[r2SCAN with the coupling to phonons] KZr5N6 [P-3m1]: Sommerfeld coefficient γ in r2SCAN = 11.42 mJ/(mol K²)
[r2SCAN with the coupling to phonons] Al2 Mg1 [P6_3/mmc, hexagonal]: Sommerfeld coefficient γ in r2SCAN = 3.23 mJ/(mol K²)
[r2SCAN with the coupling to phonons] La1 Li1 Mg2 [Cmcm, orthorhombic]: Sommerfeld coefficient γ in r2SCAN = 9.53 mJ/(mol K²)
[r2SCAN with the coupling to phonons] HfZrN2 [R-3m]: Sommerfeld coefficient γ in r2SCAN = 5.48 mJ/(mol K²)